Simulation summary

compound & space group & experiment & method & remark & net spin moment [μB/atom] \\
\hline
chalcopyrite GeMgP₂ & - & - & r2SCAN & - & 0.00 \\
rutile-type CrO₂ & - & saturation moment per atom = 0.677 μB (0 K) & r²SCAN+U & - & 0.67 \\
Nb2C & Pnma & - & r2SCAN & - & 0.00 \\
SSb₄Te₂ & R-3m, #166 & - & vdW-DF3-opt2 & - & 0.00 \\
SnSb2O7 & C2/c & - & r²SCAN+rVV10 & - & 0.00 \\
Na4AlNH4 & Imm2 & - & r²SCAN+rVV10 & - & 0.00 \\
SiVZr & P4/nmm, #129 & - & r2SCAN & the magnetic order is undecided & 0.00 \\
CoNiO₇V₂ & Cc, #9 & - & r²SCAN+U & - & 0.00 \\